Calculated properties

compound, symmetry, functional, lowest Γ-point phonon frequency excluding acoustic modes (imaginary reported as negative) [cm^-1], average ε∞, orientation-averaged phonon thermal conductivity at 300 K [W/mK], isotropic average of the lattice thermal conductivity tensor at 300 K in the absence of isotopic disorder [W/mK], "n_avg (long-wavelength limit, mean over directions)", Δn (ne − no)
Ca6ZrO8 (calcium zirconium oxide), No. 225, PBEsol, 116.5, 3.716, 6.906, 6.970, 1.928, 0.000